| crystal | case | method | remark | result |
|---|---|---|---|---|
| amorphous In-Ga-Zn oxide (In:Ga:Zn = 3:1:1) | Zn atom (bonded to 4 O; 2.84 Å from the defect) at interstitial H (charge +1; as a hydroxyl; nearest metals In at 2.5 Å, Zn at 2.6 Å, In at 2.8 Å, In at 2.8 Å and Zn at 2.8 Å) | HSE06 on r2SCAN geometries | such values missed their lab check; a learned potential made the glass; includes a lasting rearrangement of the glass | QCC C_Q for Zn-67 23.7 MHz |
| a-In–Ga–Zn–O with cation ratio In:Ga:Zn = 1:1:4 | Zn atom (bonded to 4 O at 1.93 to 2.00 Å), defect-free, melt-quenched sample 2 | HSE06 on r2SCAN geometries | such values missed their lab check; a learned potential made the glass | QCC C_Q for Zn-67 -7.1 MHz |
| amorphous InGaZnO4 | Zn atom (bonded to 4 O; to 5 O without the defect; 2.58 Å from the defect) at an O vacancy (charge 0; the missing O was bonded to 1 In and 3 Zn; nearest metals In at 1.6 Å, Zn at 1.8 Å, Zn at 2.2 Å, Zn at 2.6 Å and In at 3.2 Å) | LAK on r2SCAN geometries | such values missed their lab check; a learned potential made the glass | QCC C_Q for Zn-67 -26.2 MHz |
| a-In–Ga–Zn–O with cation ratio In:Ga:Zn = 1:1:2 | Zn atom (bonded to 4 O at 1.91 to 2.09 Å), defect-free, melt-quenched sample 1 | r2SCAN | such values missed their lab check; a learned potential made the glass; the sign means little, as η is near 1 | QCC C_Q for Zn-67 15.9 MHz; asymmetry parameter of the nuclear quadrupole interaction 0.96 |
| a-In–Ga–Zn–O with cation ratio In:Ga:Zn = 5:1:6 | Zn atom (bonded to 5 O at 1.96 to 2.17 Å), defect-free, melt-quenched sample 3 | LAK on r2SCAN geometries | such values missed their lab check; a learned potential made the glass; the sign means little, as η is near 1 | QCC C_Q for Zn-67 -25.8 MHz |
| a-In–Ga–Zn–O with cation ratio In:Ga:Zn = 2:2:1 | Zn atom (bonded to 5 O at 2.02 to 2.24 Å), defect-free, melt-quenched sample 1 | r2SCAN | such values missed their lab check; a learned potential made the glass | QCC C_Q for Zn-67 10.5 MHz; asymmetry parameter of the nuclear quadrupole interaction 0.48 |
| a-In–Ga–Zn–O with cation ratio In:Ga:Zn = 1:3:2 | Zn atom (bonded to 4 O; 3.87 Å from the defect) at an O vacancy (charge 0; the missing O was bonded to 2 Ga and 1 Zn; nearest metals Ga at 1.6 Å, Ga at 1.7 Å, Zn at 1.8 Å, Ga at 3.7 Å and Zn at 3.9 Å) | HSE06 on r2SCAN geometries | such values missed their lab check; a learned potential made the glass | QCC C_Q for Zn-67 26.5 MHz |
| a-In–Ga–Zn–O with cation ratio In:Ga:Zn = 1:2:1 | Zn atom (bonded to 4 O; to 5 O without the defect; 2.34 Å from the defect) at an O vacancy holding two H (charge +2; as one H on metal and a hydroxyl; the missing O was bonded to 1 In, 2 Ga and 1 Zn; nearest metals Ga at 1.7 Å, Ga at 2.2 Å, In at 2.4 Å, Zn at 2.5 Å and Zn at 3.6 Å) | HSE06 on r2SCAN geometries | such values missed their lab check; a learned potential made the glass | QCC C_Q for Zn-67 25.5 MHz |
| a-In–Ga–Zn–O with cation ratio In:Ga:Zn = 3:1:2 | Zn atom (bonded to 4 O; 3.45 Å from the defect) at interstitial H (charge -1; as a hydroxyl; nearest metals Zn at 2.2 Å, In at 2.5 Å, In at 2.7 Å, Ga at 3.3 Å and Ga at 3.3 Å) | r2SCAN | such values missed their lab check; a learned potential made the glass; the structure isn't a minimum in HSE06; it may ionize in a larger cell; metals trap two of the electrons, and in HSE06 such forms are almost never as stable as charge +1; includes a lasting rearrangement of the glass; the sign means little, as η is near 1 | QCC C_Q for Zn-67 23.3 MHz; asymmetry parameter of the nuclear quadrupole interaction 0.92 |
| a-In–Ga–Zn–O with cation ratio In:Ga:Zn = 4:2:3 | Zn atom (bonded to 4 O; 2.35 Å from the defect) at interstitial H (charge -1; as a hydroxyl; nearest metals Zn at 2.3 Å, Zn at 2.5 Å, Zn at 2.7 Å, In at 2.7 Å and In at 2.8 Å) | HSE06 on r2SCAN geometries | such values missed their lab check; a learned potential made the glass; it may ionize in a larger cell; metals trap two of the electrons, and in HSE06 such forms are almost never as stable as charge +1 | QCC C_Q for Zn-67 12.1 MHz |
| amorphous GaZnO_x (Ga/Zn = 1/2) | Zn atom (bonded to 4 O; 3.01 Å from the defect) at interstitial H (charge -1; as a hydroxyl; nearest metals Ga at 2.4 Å, Zn at 2.5 Å, Zn at 2.5 Å, Zn at 2.6 Å and Zn at 3.0 Å) | r2SCAN | such values missed their lab check; a learned potential made the glass; it may ionize in a larger cell; metals trap two of the electrons, and in HSE06 such forms are almost never as stable as charge +1 | QCC C_Q for Zn-67 -8.9 MHz; asymmetry parameter of the nuclear quadrupole interaction 0.47 |
| amorphous In-Ga-Zn oxide (In:Ga:Zn = 2:1:1) | Zn atom (bonded to 4 O; 3.78 Å from the defect) at an O vacancy holding one H (charge +1; as H on metal; the missing O was bonded to 1 In, 1 Ga and 1 Zn; nearest metals Zn at 1.7 Å, In at 2.1 Å, Ga at 2.5 Å, Ga at 3.0 Å and Zn at 3.6 Å) | LAK on r2SCAN geometries | such values missed their lab check; a learned potential made the glass; includes a lasting rearrangement of the glass | QCC C_Q for Zn-67 -20.3 MHz |